Computed values

Within B3LYP, Ag₁₆Al₉B₇S₃₂ (I4̄, no. 82) (no spin) is found to have a ρ_calc of 4.01 g cm⁻³.
LiYS2 (R-3m) was studied in r2SCAN+rVV10, where its ρ_calc equals 3.30 g cm⁻³, its decomposition energy (negative if stable) equals -51 meV/atom and its cohesive energy per atom equals 5.17 eV per atom.
Within DFT (r2SCAN), TiGeSi (Cmcm, no. 63) is found to have a ρ_calc of 5.42 g cm⁻³, a decomposition energy (negative if stable) of 83 meV/atom, a cohesive energy per atom of 4.86 eV per atom and a DOS(E_F) of 0.28 per eV per atom.
Within DFT (r2SCAN), TmFe₆Sn₆ (P6/mmm, no. 191) is found to have a ρ_calc of 8.94 g cm⁻³, a decomposition energy (negative if stable) of 61 meV/atom and a DOS(E_F) of 0.42 per eV per atom.
CaMg₂P₂ (P3̄m1, no. 164) was studied in r2SCAN+rVV10, where its ρ_calc equals 2.35 g cm⁻³, its decomposition energy (negative if stable) equals -114 meV/atom and its cohesive energy per atom equals 3.74 eV per atom.
AgInGeSe₄ (I4̄, no. 82) was studied in r2SCAN+rVV10, where its ρ_calc equals 5.57 g cm⁻³, its decomposition energy (negative if stable) equals -17 meV/atom and its cohesive energy per atom equals 3.38 eV per atom.
PtSc7Mo12O48 (P1) was studied in DFT (r2SCAN), where its ρ_calc equals 3.29 g cm⁻³, its decomposition energy (negative if stable) equals 19 meV/atom and its cohesive energy per atom equals 6.02 eV per atom.
Zr₂Ni₃As₃ (Pnma, no. 62) was studied in DFT (r2SCAN), where its ρ_calc equals 7.88 g cm⁻³, its decomposition energy (negative if stable) equals -34 meV/atom, its cohesive energy per atom equals 5.10 eV per atom and its DOS(E_F) equals 0.51 per eV per atom.
Within DFT (r2SCAN), Ca5Sn3O (I4/mcm) is found to have a ρ_calc of 3.76 g cm⁻³, a decomposition energy (negative if stable) of 85 meV/atom, a cohesive energy per atom of 3.81 eV per atom and a DOS(E_F) of 0.44 per eV per atom.
Within DFT (r2SCAN), Y₂SiO₄(CO₃) (P1̄, no. 2) is found to have a ρ_calc of 4.36 g cm⁻³, a decomposition energy (negative if stable) of -25 meV/atom and a cohesive energy per atom of 6.79 eV per atom. Experiment gives it a density of 4.47 g/cm³ (iimoriite-(Y), measured specific gravity, natural mineral).
Co₃₂Ge₈Si₂₄H (Cm, no. 8) (no spin) was studied in DFT (r2SCAN), where its ρ_calc equals 6.93 g cm⁻³, its cohesive energy per atom equals 4.84 eV per atom and its DOS(E_F) equals 0.526 per eV per atom.
TlBiS2 (R-3m) was studied in r2SCAN+rVV10, where its ρ_calc equals 7.40 g cm⁻³, its decomposition energy (negative if stable) equals -22 meV/atom and its cohesive energy per atom equals 3.25 eV per atom.